Simulation summary

Q: What does PBEsol give for CdHgZnSe3 (Pmm2)?
A: The polycrystalline shear modulus in the Voigt-Reuss-Hill approximation is 18.18 GPa, the VRH Young's modulus is 49.17 GPa, the Poisson's ratio (Voigt–Reuss–Hill average) is 0.352, the longitudinal sound velocity v$_{l}$ (polycrystalline) is 3.506 km/s, the polycrystalline transverse sound velocity is 1.674 km/s and the elastic Debye temperature θ$_{D}$ is 188.6 K.

Q: What does r2SCAN give for VAl (Cmmm)?
A: The cell volume per atom is 14.0 Å³/atom.

Task: estimate the DD-RSH-CAM result for Cs2SrPb2Se4 (C2/m) (-1% biaxial strain in the (001) plane).
Answer: calculated bandgap 2.08 eV

Task: estimate the HSE06 result for wolframite-type NiMoO4 (P2/c) (-2.4% uniaxial strain along [100]) (remark: not the ground state).
Answer: unit cell dimension a 4.493 angstrom, b-axis length 5.742 angstrom, c-axis lattice parameter 4.875 angstrom, ρ$_{calc}$ 5.773 g/cm^3, avg. NN distance r$_{NN}$ 1.845 angstrom and minimum first-shell distance around O 1.768 angstrom

Task: estimate the r2SCAN result for RuIr (P4/nmm).
Answer: ρ$_{calc}$ 17.56 g/cm^3, avg. NN distance r$_{NN}$ 2.683 angstrom, unit cell dimension a 2.695 angstrom, c-axis lattice parameter 7.636 angstrom and average nearest-neighbor distance at the 12-coordinate Ir site 2.706 angstrom

Q: What does SevenNet-l3i5 (machine-learned potential) give for Sr2Cu2SSeF2 (P4mm)?
A: The cell volume per atom is 17.9 Å³/atom.

Q: What does r2SCAN give for LaNiZnSi (R3m)?
A: The (ρλ)_ab is 13.09 10⁻¹⁶ Ω m² and the ρ$_{0}$ × λ (∥ c) is 18.10 10⁻¹⁶ Ω m².

Task: estimate the r2SCAN+rVV10 result for Ga2SeTe2 (R-3m) (remark: doubtful: it relaxed to a cell whose proportions differ from the given one's by over 8%).
Answer: near-Fermi-level density of states (DOS, window half-width ≈ 0.2 eV) 0.394 states/eV per atom, polycrystalline shear modulus in the Voigt-Reuss-Hill approximation 11.84 GPa, VRH Young's modulus 31.83 GPa, second-order elastic constant C$_{11}$ 69.24 GPa, second-order elastic constant C$_{12}$ 44.11 GPa and second-order elastic constant C$_{13}$ 21.34 GPa

Q: What does HSE06 give for Ta3W2Ru (P4/mmm)?
A: The calculated bandgap is 0.00 eV.

Q: What does r2SCAN give for Sr$_{2}$SeS$_{5}$ (P1)?
A: The formation energy is -1.22 eV per atom.

Task: estimate the LDA result for lithium hydrogen selenide (LiHSe) (Ama2).
Answer: formation energy -0.68 eV per atom

Q: What does r2SCAN+D3(BJ) give for nitrogen (N) (Immm) (remark: doubtful: two programs disagree under rev-vdW-DF2)?
A: The unit cell dimension a is 3.499 angstrom and the c-axis lattice parameter is 4.797 angstrom.

Q: What does PBEsol give for Ti$_{3}$InGa$_{2}$ (P4/mmm)?
A: The room-temperature resistivity is 17.2 μΩ cm.

Q: What does WC give for MgZrAuPd (F$\bar{4}$3m) (remark: without LO-TO splitting)?
A: The highest-frequency Γ mode without LO–TO splitting is 265 1/cm.

Q: What does N12 give for NH$_{4}$At (Imm2) (under biaxial strain of +2% in the (001) plane)?
A: The lowest zone-center optical phonon frequency (negative if imaginary) is 36.62 1/cm, the one-third of the trace of the high-frequency dielectric tensor is 2.980 and the mean long-wavelength refractive index is 1.726.

Q: What does MACE-MPA-0 (machine-learned potential) give for Pb$_{6}$CdSTe$_{6}$ (R3m)?
A: The bulk modulus is 40 GPa.